γ-yttrium disilicate in P2₁/c, no. 14, neutral yttrium vacancy defect, Y-rich limit | r2SCAN meta-GGA | formation energy 15.80 eV
ferroelectric orthorhombic hafnium oxide, hydrogen-magnesium pair (Hᵢ–Mg_Hf) | HSE06 hybrid DFT | binding energy (positive if they attract) (Mg_Hf(-2) + H_i(+1) → Mg_Hf–H_i(-1)) 0.87 eV | binding energy (positive if they attract) (Mg_Hf(-2) + H_i(-1) → Mg_Hf–H_i(-3)) -0.06 eV
SnSbSe3 in P21/m, (101) surface, ending in Sb over Se | r²SCAN+rVV10 | tensile surface stress averaged over directions 0.5 N/m
IGZO (InGaZnO₄) in P2/m, no. 10, oxygen–gallium divacancy (Vac_O–Vac_Ga), ordered alloy | r2SCAN meta-GGA (remark: the host may rearrange around v_Ga–v_O(+2); a lower state of v_Ga–v_O(+2) may be missing; the host may rearrange around v_Ga(0); v_Ga can rearrange into a lower defect) | binding energy (positive if they attract) (v_Ga(0) + v_O(+2) → v_Ga–v_O(+2)) 1.43 eV